Calculated properties

According to r2SCAN+rVV10, a Si atom (in C6H16NSi; bonded to 2 H and N, and to 2 O of the surface) of the adsorbed product of the step SiH3* → SiH2* + H* (earlier: SiH3(NiPr2) dissociates at its bond to NiPr2) on Al2O3(0001) (α phase, clean surface) (coverage 0.73 per nm²) (remark: the product may have lower forms) has a silicon–hydrogen bond length of 1.47 Å, a silicon–nitrogen bond length of 2.10 Å, a shortest Si–O bond length to the surface of 1.78 Å, a longest Si–O bond length to the surface of 1.90 Å and a height above the topmost non-hydrogen atom of the adsorbate-free surface of 1.2 Å.